Compound; Space group; System; Method; Remark; Result; measured
ordered Zn₀.₂₅Cd₀.₇₅S₀.₇₅Se₀.₂₅; Cm; -; PET-OMAD-S (machine-learned potential); -; bulk modulus 60 GPa; -
Hf2TaC3; P-3m1; -; SevenNet-l3i5 (machine-learned potential); -; "elastic stiffness c44 185.3 GPa; Voigt-Reuss-Hill Poisson ratio ν_VRH 0.239; speed of sound (longitudinal, polycrystalline) 6.107 km s⁻¹; transverse sound velocity vt of the polycrystalline aggregate 3.578 km s⁻¹; Debye temperature from elastic constants 514.5 K"; -
BiTaNbGe2Sb; Imm2; -; PET-OMat-S (machine-learned potential); -; "transverse sound velocity vt of the polycrystalline aggregate 2.576 km s⁻¹; Debye temperature from elastic constants 313.3 K"; -
Hf2Se3S; -; sheet; HSEsol; -; electron affinity 4.98 eV; -
ordered Ba₀.₅Sr₀.₅Zr₀.₅Ti₀.₅O₃; Pmmm; -; LDA; -; harmonic average of the effective mass of holes over crystal directions 1.254 m₀; -
AgPS₃(010) surface; C2/m; film thickness 13.5 Å; LAK; doubtful: it includes the strain energy of another functional's geometry; E_surf 0.21 J m-2; -
rock salt NbC; -; neutral oxygen interstitial (Oᵢ), 32-atom host supercell, chemical potentials taken from the elemental phases; MACE-MPA-0 (machine-learned potential); -; energy of formation 2.10 eV; -
Sn3Ge3Se2STe3; Cm; -; LDA; -; volume 25.8 Å³ per atom; -
CrTiZrN₃; P3m1; neutral nitrogen vacancy (VN) (next to 3 Ti and 3 Zr), 24 atoms/cell; PBE; -; "mean density of states in a window of roughly ±0.4 eV centred on EF 0.415 states/eV per atom; degree of spin polarisation around EF -1.57 %; net spin magnetic moment per cell 8.768 Bohr magnetons; maximum site-projected spin moment 2.348 Bohr magnetons"; -
Mg₂ZnO₃; P-3m1; -; PBE0@PBE; -; "computed largest energy gap near the Fermi level 5.718 eV; computed E_gap (HOMO-LUMO) 5.718 eV"; -
1T-SnSe₂; P-3m1; 2D sheet, 5L; PBE0@PBE; -; computed band gap 1.79 eV; bulk SnSe2 (P-3m1): band gap 1.02 eV
orthorhombic MgSiN₂(010) surface; -; film thickness 16.2 Å; PBE; -; ionization energy 5.48 eV; -
wurtzite GaN; P63mc; neutral Cu interstitial, 36-atom cell, Ga-rich; r2SCAN+D3(BJ); doubtful: it includes the strain energy of another functional's geometry; energy of formation 6.18 eV; -
ordered K₀.₇₅Na₀.₂₅Ta₀.₅Nb₀.₅O₃; P-4m2; -; LAK; doubtful; electron band mass 0.46 m₀; -
Pb2SSe; P4/mmm; (110) surface, 9.0 Å film; PET-OMat-S (machine-learned potential); -; E_surf 0.21 J m-2; -
NaAgSc₂Te₄; P4/mmm; bromine incorporated on the tellurium sublattice (BrTe) (next to 2 Ag and 4 Sc), substituted fraction x = 1/16; r2SCAN; -; substitution energy E_sub -0.31 eV; -
KNa3I4; Pm-3m; Se substituting for I (next to 6 Na), 1 in 16; optB88-vdW; -; "net spin magnetic moment per cell 1 Bohr magnetons; maximum site-projected spin moment 0.738 Bohr magnetons"; -
Fe₉Co₇; Pm-3m; platinum incorporated on the iron sublattice (PtFe) (next to 8 Fe), substituted fraction x = 1/18; PBEsol; -; "a 5.630 Å; average nearest-neighbor distance at the 8-coordinate dopant site 2.522 Å; lattice volume change on a per-atom basis 1.601 %"; -
TiMo(010) surface; Cmmm; film thickness 14.0 Å; PBE; -; computed band gap 0.00 eV; -
delta-TiH₂(110) surface; -; film thickness 10.8 Å; PBEsol; -; mean density of states in a window of roughly ±0.2 eV centred on EF 0.528 states/eV per atom; -
Ge₃Si₂C; Imm2; neutral carbon vacancy (VC), 30 atoms/cell; PBEsol; -; mean density of states in a window of roughly ±0.4 eV centred on EF 0.207 states/eV per atom; -
Ga₅AlP₂As₄; Pm; germanium incorporated on the arsenic sublattice (GeAs) (site 2 of 4), Ge doping level: 12.5%; PBEsol; -; "a 6.824 Å; b 3.946 Å; lattice parameter c 9.738 Å; average nearest-neighbor distance at the 4-coordinate dopant site 2.418 Å; lattice volume change on a per-atom basis 0.056 %"; -
1T'-TaTe2; C2/m; sheet, 1 layer; rev-vdW-DF2; doubtful; mean density of states in a window of roughly ±0.2 eV centred on EF 0.556 states/eV per atom; -
AlGa₂P₃O₁₂; C2; -; PBE; -; "mean Ga–neighbor distance (4 nearest neighbors) 1.843 Å; mean Al–neighbor distance (4 nearest neighbors) 1.754 Å"; -